Simulation summary

rubidium tribromide (Pnma, orthorhombic) by r²SCAN → ρ 3.74 g/cm³, E_coh 2.25 eV atom⁻¹
epsilon-VO(PO4) (Cc) by r²SCAN → calculated E_gap 2.0 eV
KSb2 (C2/m, monoclinic) by r²SCAN → net magnetic moment μ 0.0 μB per atom
Na2CrF4 (P21/c) by r²SCAN+U → ρ 3.27 g/cm³
AcKS2 (P63/mmc, hexagonal) by HSE06 → atomic volume 31 Å³ per atom
In2Na2GeS6 (I-42d, tetragonal), compare: mixture by RPBE against the same mixture → ΔE_RPBE vs. competing-phase mixture -46 meV/atom
InAlSe3 (R3m) by r²SCAN+rVV10 → calculated smallest direct band-gap energy Eg,dir 1.55 eV
BiSc4O4Br (Imma) by r²SCAN → atomic volume 16 Å³ per atom
CuAlS2 (P3m1) by r²SCAN+rVV10 → ΔHf -0.9 eV atom⁻¹
hexagonal Rb3Bi (P63/mmc) by r²SCAN+rVV10 → ρ 3.84 g/cm³, energy relative to competing phases -96 meV/atom, E_coh 1.74 eV atom⁻¹ [observed: Rb3Bi (cubic): density = 4.27 g/cm³ (X-ray density)]
Mo2ScRbO8 (P-3m1, trigonal) by r²SCAN → net magnetic moment μ 0.0 μB per atom
EuMgMo2N4 (P-3m1) by r²SCAN → ρ 8.13 g/cm³, E_coh 5.26 eV atom⁻¹, DOS(EF) 0.07 per eV per atom